Simulation summary

Q: What does RPBE//rev-vdW-DF2 give for ZnBr₂(ads) → ZnBr(ads) + Br(ads) on the Mo(110) surface (remark: no saddle, as the path falls straight to the products; a reactant or product has no intact minimum)?
A: The highest energy on the proposed pathway, relative to the vapour-phase reactant is -1.78 eV.

Task: estimate the RPBE//rev-vdW-DF2 result for SiH₃OC(CH₃)(CHC(CH₃)(O))* → SiH₂OC(CH₃)(CHC(CH₃)(O))* + H* on Ru(101̄5) (remark: it probably has a faster way to split; no saddle, as the path falls straight to the products; a reactant or product has no intact minimum).
Answer: highest energy on the proposed pathway, relative to the vapour-phase reactant -0.38 eV

Q: What does optB88-vdW//rev-vdW-DF2 give for the reaction Cu(hfac)2* → Cu(hfac)* + hfac* on Al-terminated θ-CuAl2(001) precovered with 0.5 hfac per nm² (1.83 nm² cell, hfac: hexafluoroacetylacetonate) (remark: the same calculation in rev-vdW-DF2 missed its lab check on clean surfaces' barriers; the surface itself rearranges; no saddle was found on the path; the top lies below the separated reactants or products)?
A: The highest energy on the proposed pathway, relative to the vapour-phase reactant is -6.31 eV and the coverage-induced shift of the proposed path's energy maximum (vs. clean surface, gas-phase reference) is -0.01 eV.

Q: What does rev-vdW-DF2 give for MoF₅* → MoF₄* + F* on H-precovered, Si-terminated tetragonal MoSi₂(112) (7.3 H/nm²) (surface cell area 1.24 nm²) (remark: this method missed its lab check on clean surfaces' barriers; the layer rearranges into a higher form than its reference, and a lower one may exist; no saddle, as the path falls straight to the products; further bonds break past the saddle)?
A: The highest energy on the proposed pathway, relative to the vapour-phase reactant is -2.25 eV.

Q: What does r2SCAN+rVV10//rev-vdW-DF2 give for the reaction SiH2I2* → SiHI2* + H* on Si-terminated C54-TiSi2(111) precovered with 17.6 Ti per nm² (1.36 nm² cell) (remark: the same calculation in rev-vdW-DF2 missed its lab check on clean surfaces' barriers; no saddle, as the path falls straight to the products; a reactant or product has no intact minimum; further bonds break past the saddle)?
A: The highest energy on the proposed pathway, relative to the vapour-phase reactant is -4.66 eV.

Task: estimate the r2SCAN+rVV10//rev-vdW-DF2 result for SiH₃F(ads) → SiH₂F(ads) + H(ads) on the Rh(111) surface (remark: the same calculation in rev-vdW-DF2 missed its lab check; it probably has a faster way to split; no saddle was found on the path; the slab's lower magnetic state isn't used; a reactant or product has no intact minimum; further bonds break past the saddle).
Answer: highest energy on the proposed pathway, relative to the vapour-phase reactant -0.19 eV

Task: estimate the RPBE//rev-vdW-DF2 result for the reaction Al(CH3CH(CH2)CH3)2(Cp)* → Al(CH3CH(CH2)CH3)2* + (Cp)* on Al-terminated RuAl(100) (remark: no saddle, and the path may rise further).
Answer: highest energy on the proposed pathway, relative to the vapour-phase reactant 0.16 eV

Task: estimate the optB88-vdW//rev-vdW-DF2 result for the reaction SiI3N(C(CH3)(NCH3))(CH3)* → SiI2N(C(CH3)(NCH3))(CH3)* + I* on Sc/Si-terminated ScSi(010) (axes c < a < b) (remark: the same calculation in rev-vdW-DF2 missed its lab check; it probably has a faster way to split; no saddle, as the path falls straight to the products; a reactant or product has no intact minimum; further bonds break past the saddle).
Answer: highest energy on the proposed pathway, relative to the vapour-phase reactant -2.44 eV

Q: What does RPBE//rev-vdW-DF2 give for the reaction TaCp(CO)4* → TaCp(CO)3* + CO* on Si-terminated TaSi2(10-12) (remark: no saddle, and the path may rise further)?
A: The highest energy on the proposed pathway, relative to the vapour-phase reactant is 1.46 eV.

Q: What does r2SCAN+rVV10//rev-vdW-DF2 give for Co(CO)₃(NO)(ads) → Co(CO)₂(NO)(ads) + CO(ads) on Co(0001) (remark: the same calculation in rev-vdW-DF2 missed its lab check; its magnetic state may differ from rev-vdW-DF2's; it probably has a faster way to split; no saddle, as the path falls straight to the products; the top lies below the separated reactants or products)?
A: The highest energy on the proposed pathway, relative to the vapour-phase reactant is -2.86 eV.

Task: estimate the r2SCAN+rVV10//rev-vdW-DF2 result for the decomposition of Al(CH₃)₃* to Al(CH₃)₂* + CH₃* on the (110) face of CoAl terminated by both aluminum and cobalt and carrying 14.3 Al adatoms per square nanometer (surface cell area 0.91 nm²) (remark: the same calculation in rev-vdW-DF2 missed its lab check on clean surfaces' barriers; no saddle, as the path falls straight to the products; the slab's lower magnetic state isn't used; DFT didn't follow the whole path; the top lies below the separated reactants or products).
Answer: highest energy on the proposed pathway, relative to the vapour-phase reactant -1.51 eV

Q: What does optB88-vdW//rev-vdW-DF2 give for the reaction AlH3(N(CH3)3)* → AlH2(N(CH3)3)* + H* on Ir(111) precovered with 11.6 Al per nm² (surface cell area 1.03 nm²) (remark: the same calculation in rev-vdW-DF2 missed its lab check on clean surfaces' barriers; the surface itself rearranges; the search may have missed a lower arrangement of the layer; no saddle, as the path falls straight to the products; the top lies below the separated reactants or products)?
A: The highest energy on the proposed pathway, relative to the vapour-phase reactant is -1.44 eV.

Q: What does optB88-vdW//rev-vdW-DF2 give for I2(a) → 2 I(a) over W(110) (remark: the same calculation in rev-vdW-DF2 missed its lab check; no saddle, as the path falls straight to the products; a reactant or product has no intact minimum)?
A: The highest energy on the proposed pathway, relative to the vapour-phase reactant is -4.40 eV.

Q: What does rev-vdW-DF2 give for the reaction Al(C2H5)3* → Al(C2H5)2* + C2H5* on Al/Ir-terminated IrAl(110) (remark: this method missed its lab check; it probably has a faster way to split; no saddle, as the path falls straight to the products; the top lies below the separated reactants or products)?
A: The highest energy on the proposed pathway, relative to the vapour-phase reactant is -2.08 eV.

Task: estimate the optB88-vdW//rev-vdW-DF2 result for Al(CH₃)Cl₂(ads) → AlCl₂(ads) + CH₃(ads) on Ni(111) (remark: the same calculation in rev-vdW-DF2 missed its lab check; no saddle, as the path falls straight to the products).
Answer: highest energy on the proposed pathway, relative to the vapour-phase reactant -1.50 eV

Task: estimate the r2SCAN+rVV10//rev-vdW-DF2 result for the loss of one H atom from adsorbed Si₃H₈ to the Co/Si-terminated CoSi(100) surface, leaving SiH₃SiHSiH₃* and H* (remark: the same calculation in rev-vdW-DF2 missed its lab check; it probably has a faster way to split; no saddle was found on the path; the slab's lower magnetic state isn't used).
Answer: highest energy on the proposed pathway, relative to the vapour-phase reactant -3.70 eV

Task: estimate the rev-vdW-DF2 result for the reaction Cl2* → 2 Cl* on Si-terminated IrSi(011) (axes b < a < c) (remark: this method missed its lab check; no saddle, as the path falls straight to the products; a reactant or product has no intact minimum).
Answer: highest energy on the proposed pathway, relative to the vapour-phase reactant -1.28 eV

Task: estimate the r2SCAN+rVV10//rev-vdW-DF2 result for splitting of chemisorbed SiI₂ into adsorbed SiI and an iodine adatom on Si-terminated NiSi₂(111) (remark: the same calculation in rev-vdW-DF2 missed its lab check; no saddle, as the path falls straight to the products; a reactant or product has no intact minimum).
Answer: highest energy on the proposed pathway, relative to the vapour-phase reactant -2.39 eV

Q: What does optB88-vdW//rev-vdW-DF2 give for the reaction Al(dmap)I2* → Al(dmap)I* + I* on Al/Ni-terminated NiAl(110) (dmap: 1-dimethylamino-2-propoxide) (remark: the same calculation in rev-vdW-DF2 missed its lab check; the barrier may be far too high, as the path may not begin at the reactant's lowest pose; the path may not begin at the reactant's pose; no saddle was found on the path)?
A: The highest energy on the proposed pathway, relative to the vapour-phase reactant is -1.20 eV.